the reactant complex of the gas-phase reaction Ru(C2H5)Cp(CO)2 + Si(CH3)(OSiH3)3 → Ru(CH3)Cp(CO)2 + Si(OSiH3)3(CH2CH3), singlet; second reactant: a molecular model of a methyl; surface modeled: a low-k organosilicate | PBE0-D3(BJ)//ωB97X-D3(BJ) (remark: not checked against measurements) | enthalpy at 298 K relative to the separated reactants: -26.2 kJ/mol
intermediate of the gas-phase ligand exchange Sc(Me-amd)Cp2 + Si2H6 → ScHCp2 + CH3NC(CH3)N(CH3)SiH2SiH3, singlet, with both the old and the new bonds; Me-amd: N,N'-dimethylacetamidinate | ωB97M-V//ωB97X-D3(BJ) (remark: not checked against measurements) | enthalpy at 298 K relative to the separated reactants: 42.4 kJ/mol
reactant-side complex (gas-phase protolysis, Ga(C2H5)2Cl + HCl → Ga(C2H5)Cl2 + C2H6), singlet state | PW6B95-D3(BJ)//ωB97X-D3(BJ) (remark: not checked against measurements) | enthalpy at 298 K relative to the separated reactants: -25.3 kJ/mol
product complex of the gas-phase reaction Al(CH3CH(CH3)O)(CH3)2 + SiF(OSiH3)3 → Al(CH3CH(CH3)O)(CH3)F + Si(CH3)(OSiH3)3, singlet; second reactant: a molecular model of a fluoride; surface modeled: silica | r2SCAN-D4//ωB97X-D3(BJ) (remark: not checked against measurements) | enthalpy at 298 K relative to the separated reactants: -156.7 kJ/mol
precursor complex in the gas-phase ligand metathesis of MoHCl3 with SiH4 giving MoH2Cl2 and SiH3Cl, spin multiplicity 3 | ωB97M-V//ωB97X-D3(BJ) (remark: not checked against measurements) | enthalpy at 298 K relative to the separated reactants: -11.5 kJ/mol
reactant-side complex (gas-phase protolysis, Al(CH3O)2Cl + CH3OH → Al(CH3O)3 + HCl), singlet state | PBE0-D3(BJ)//ωB97X-D3(BJ) (remark: not checked against measurements) | enthalpy at 298 K relative to the separated reactants: -108.1 kJ/mol
reactant complex of the gas-phase oxidative addition Rh(MeCp) + CH3CH2I → Rh(C2H5)(MeCp)I, spin multiplicity 3 | PW6B95-D3(BJ)//ωB97X-D3(BJ) (remark: not checked against measurements) | enthalpy at 298 K relative to the separated reactants: -93.6 kJ/mol
product complex of the vapor-phase ligand redistribution PtF6 + Al(CH3)2Cl → PtClF5 + Al(CH3)2F, spin multiplicity 3 | PBE0-D3(BJ)//ωB97X-D3(BJ) (remark: not checked against measurements; strong spin-orbit coupling is left out) | enthalpy at 298 K relative to the separated reactants: -421.7 kJ/mol
reactant-side complex (gas-phase protolysis, Ir(OH)2F4 + H2O → Ir(OH)3F3 + HF), quartet state | PW6B95-D3(BJ)//ωB97X-D3(BJ) (remark: not checked against measurements; strong spin-orbit coupling is left out) | enthalpy at 298 K relative to the separated reactants: -50.6 kJ/mol
post-reaction adduct of the vapor-phase protonolysis Ta(N(CH3)2)5 + H2O2 → Ta(N(CH3)2)4(OOH) + HN(CH3)2, singlet state | ωB97M-V//ωB97X-D3(BJ) (remark: not checked against measurements) | enthalpy at 298 K relative to the separated reactants: -115.7 kJ/mol
ligand-exchange intermediate for W(CH3)Cl4(g) + Al(CH3)3(g) → W(CH3)2Cl3(g) + Al(CH3)2Cl(g), multiplicity 2, with the old bond retained and the new bond formed | r2SCAN-D4//ωB97X-D3(BJ) (remark: not checked against measurements; strong spin-orbit coupling is left out) | enthalpy at 298 K relative to the separated reactants: -77.5 kJ/mol
prereactive complex in the gas-phase abstraction reaction of TiI4 with GeH3 forming TiI3 and GeH3I, multiplicity: doublet | r2SCAN-D4//ωB97X-D3(BJ) (remark: not checked against measurements) | enthalpy at 298 K relative to the separated reactants: -2.2 kJ/mol
reactant-side complex (gas-phase protolysis, Al(CH3)2Cl + CH3CH2OH → Al(CH3CH2O)(CH3)Cl + CH4), singlet state | PBE0-D3(BJ)//ωB97X-D3(BJ) (remark: not checked against measurements) | enthalpy at 298 K relative to the separated reactants: -97.2 kJ/mol
product complex of the vapor-phase ligand redistribution SiH2ClCH3 + Al(CH3)3 → SiH2(CH3)2 + Al(CH3)2Cl, singlet state | ωB97M-V//ωB97X-D3(BJ) (remark: not checked against measurements) | enthalpy at 298 K relative to the separated reactants: -106.7 kJ/mol
product complex of the vapor-phase ligand redistribution GaF3 + SnCl4 → GaClF2 + SnCl3F, singlet state | PBE0-D3(BJ)//ωB97X-D3(BJ) (remark: not checked against measurements) | enthalpy at 298 K relative to the separated reactants: -100.6 kJ/mol
intermediate of the gas-phase ligand exchange Sc(N(CH3)2)3 + Zn(C2H5)2 → Sc(N(CH3)2)2(C2H5) + Zn(N(CH3)2)(C2H5), S = 0, new bonds formed and old bonds not yet broken | r2SCAN-D4//ωB97X-D3(BJ) (remark: not checked against measurements) | enthalpy at 298 K relative to the separated reactants: -118.8 kJ/mol
reactant complex of the gas-phase oxidative addition Ru(tmm)(CO)2 + SiHCl3 → RuH(SiCl3)(tmm)(CO)2, singlet; tmm: trimethylenemethane | PW6B95-D3(BJ)//ωB97X-D3(BJ) (remark: not checked against measurements) | enthalpy at 298 K relative to the separated reactants: -55.2 kJ/mol
Rh(Me-amd)(CO)·SiH2Cl2 reactant complex preceding gas-phase oxidative addition to give RhH(Me-amd)(SiHCl2)(CO), singlet; Me-amd: N,N'-dimethylacetamidinate | r2SCAN-D4//ωB97X-D3(BJ) (remark: not checked against measurements) | enthalpy at 298 K relative to the separated reactants: -106.6 kJ/mol
the reactant complex of the gas-phase protolysis Pt(MeCp)(CH3)2F + HF → Pt(MeCp)(CH3)F2 + CH4, singlet | r2SCAN-D4//ωB97X-D3(BJ) (remark: not checked against measurements) | enthalpy at 298 K relative to the separated reactants: -70.6 kJ/mol
product complex of the vapor-phase ligand redistribution VOCl3 + Al(C2H5)3 → VO(C2H5)Cl2 + Al(C2H5)2Cl, singlet state | ωB97M-V//ωB97X-D3(BJ) (remark: not checked against measurements) | enthalpy at 298 K relative to the separated reactants: -150.8 kJ/mol
the reactant complex of the gas-phase oxygen transfer IrCp + N2O → IrOCp + N2, triplet | PW6B95-D3(BJ)//ωB97X-D3(BJ) (remark: not checked against measurements; strong spin-orbit coupling is left out) | enthalpy at 298 K relative to the separated reactants: -131.5 kJ/mol
product complex of the gas-phase ligand exchange W((CH3)3CN)2(N(CH3)2)2 + BH3 → WH((CH3)3CN)2(N(CH3)2) + BH2N(CH3)2, singlet state | r2SCAN-D4//ωB97X-D3(BJ) (remark: not checked against measurements) | enthalpy at 298 K relative to the separated reactants: -193.1 kJ/mol
reactant complex of the gas-phase reaction MoO2(acac)2 + SiH(NH2)3 → MoH(O)(OSi(NH2)3)(acac)2, singlet; second reactant: a molecular model of a hydride on nitride; surface modeled: silicon nitride; acac: acetylacetonate | ωB97M-V//ωB97X-D3(BJ) (remark: not checked against measurements) | enthalpy at 298 K relative to the separated reactants: -29.6 kJ/mol
pre-reaction complex of the gas-phase protonolysis WO2Cl2 + (CH3)2NNH2 → WO2(CH3N(CH3)NH)Cl + HCl, singlet state | ωB97M-V//ωB97X-D3(BJ) (remark: not checked against measurements) | enthalpy at 298 K relative to the separated reactants: -101.3 kJ/mol
the reactant complex of the gas-phase ligand exchange RuF5 + SiH3N(CH3)2 → Ru(N(CH3)2)F4 + SiH3F, quartet | PBE0-D3(BJ)//ωB97X-D3(BJ) (remark: not checked against measurements) | enthalpy at 298 K relative to the separated reactants: -212.8 kJ/mol
reactant-side complex (gas-phase protolysis, Rh(NH2)2Cl + NH3 → Rh(NH2)3 + HCl), singlet state | r2SCAN-D4//ωB97X-D3(BJ) (remark: not checked against measurements) | enthalpy at 298 K relative to the separated reactants: -58.9 kJ/mol
reactant complex of the gas-phase ligand exchange Sc(Me-amd)Cp2 + AlCl3 → Sc(Me-amd)CpCl + AlCpCl2, singlet; Me-amd: N,N'-dimethylacetamidinate | r2SCAN-D4//ωB97X-D3(BJ) (remark: not checked against measurements) | enthalpy at 298 K relative to the separated reactants: -172.9 kJ/mol
precursor complex in the gas-phase ligand metathesis of Al(CH3)2Cl with SiH(CH3)3 giving AlH(CH3)Cl and Si(CH3)4, singlet state | r2SCAN-D4//ωB97X-D3(BJ) (remark: not checked against measurements) | enthalpy at 298 K relative to the separated reactants: -40.9 kJ/mol
reactant-side complex (gas-phase protolysis, BBr2OH + H2O → BBr(OH)2 + HBr), singlet state | PBE0-D3(BJ)//ωB97X-D3(BJ) (remark: not checked against measurements) | enthalpy at 298 K relative to the separated reactants: -36.0 kJ/mol
reactant-side complex (gas-phase protolysis, WO(NH2)2Cl2 + NH3 → WO(NH2)3Cl + HCl), singlet state | r2SCAN-D4//ωB97X-D3(BJ) (remark: not checked against measurements) | enthalpy at 298 K relative to the separated reactants: -70.5 kJ/mol
the reactant complex of the gas-phase abstraction Rh(EtCp)(CO)2 + OH → Rh(cyclo[C(CH2CH2)CHCHCHCH])(CO)2 + H2O, doublet | r2SCAN-D4//ωB97X-D3(BJ) (remark: not checked against measurements) | enthalpy at 298 K relative to the separated reactants: -80.3 kJ/mol
reactant complex of the gas-phase ligand exchange Ir(cod)Cp + AlCl3 → Ir(cod)Cl + AlCpCl2, singlet; cod: 1,5-cyclooctadiene | PBE0-D3(BJ)//ωB97X-D3(BJ) (remark: not checked against measurements) | enthalpy at 298 K relative to the separated reactants: -74.9 kJ/mol